Calculated properties

With PBEsol, we obtain for Cu2AgAsSe4 (I-42m, tetragonal) a softest optical mode frequency at q = 0 (negative if unstable) of 27.05 1/cm.
With HSE06, we obtain for Sc2IrNi3 (R-3m) a softest optical mode frequency at q = 0 (negative if unstable) of 88.35 1/cm.
Calculations on F<sub>4</sub>GaRb (P4/mmm, tetragonal) with PET-MAD-S 1.6 (machine-learned potential) yield a softest optical mode frequency at q = 0 (negative if unstable) of 65.44 1/cm.
Calculations on MgSnSeO6 (P312) with SevenNet-l3i5 (machine-learned potential) yield a softest optical mode frequency at q = 0 (negative if unstable) of 111.6 1/cm.
With BLYP, we obtain for high-cristobalite AlO<sub>4</sub>P a softest optical mode frequency at q = 0 (negative if unstable) of -76.48 1/cm.
With HSE06, we obtain for IO<sub>6</sub>ScSn (P312, trigonal) a softest optical mode frequency at q = 0 (negative if unstable) of 35.77 1/cm.
Calculations on FeGePdRh (F-43m, cubic) with HSE06 (remark: doubtful: the run may have ended in a false, metastable or unconverged electronic or spin state) yield a softest optical mode frequency at q = 0 (negative if unstable) of -290.5 1/cm.
Calculations on Ge<sub>2</sub>Pd<sub>2</sub>Y (I4/mmm, tetragonal) with HSE06 yield a softest optical mode frequency at q = 0 (negative if unstable) of 80.77 1/cm.